Computed values

| crystal | symmetry | method | computed direct band gap [eV] |
|---|---|---|---|
| In$_2$GaAlN$_4$ | Pm | LDA | 0.656 |